DFT results

According to HSE06 ΔSCF on r2SCAN+rVV10 geometries, a Si atom (bonded to 3 H) of intact adsorbed SiH2 on Si(100)-(2×1), with one H on each dimer atom (coverage 0.85 per nm²) (remark: its lab check passed, but had no case like this; at best metastable, as a reacted form is lower) has a Si 2p3/2 binding energy (referenced to the vacuum level of the adsorbate-free surface, calibrated to one measured line) of 104.25 eV and a Si 2p3/2 binding energy shift relative to the substrate peak of 0.34 eV.